With r2SCAN+rVV10, we obtain for CsCl-type yttrium monoantimonide (space group Pm-3m, no. 221) a theoretical band gap of 0.00 eV.

Calculations on stibnite-type BiSbSe3 with r2SCAN+rVV10 yield a mean atomic volume of 28.4 Å³ per atom.

Calculations on Co2Ni (space group I4/mmm, no. 139) with DFT (r2SCAN) yield a mean atomic volume of 10.7 Å³ per atom.

Calculations on a (111)-oriented L12 FePt3 surface with RPBE yield a DFT-RPBE adsorption energy E_ads of H of -0.36 eV.

With optB86b-vdW, we obtain for Si2Se (space group Pmmn, no. 59) an enthalpy of formation of -0.06 eV/atom.

Calculations on the (21-310) surface of LiGe3AsTe5 (space group R3m) with band alignment in G0W0 (on r2SCAN's bands) yield a quasiparticle ionisation energy (IE) from G_0W_0 of 5.17 eV and a one-shot GW electron affinity at the most stable facet of 4.31 eV.

Calculations on Cd3Se2S (space group Cc, no. 9) with DFT (r2SCAN) yield a mean atomic volume of 27.6 Å³ per atom.

Calculations on a Ge interstitial (Ge_{i}) in ordered MgSe0.75S0.25 (space group R3m, no. 160) with r2SCAN+rVV10, against HSE06's band edges yield a donor transition level below the conduction band minimum of 1.50 eV, an acceptor ionisation energy (E_A − E_V) of 3.14 eV and a depth ΔE of the deepest defect level from the closer of E_c and E_v of 1.78 eV.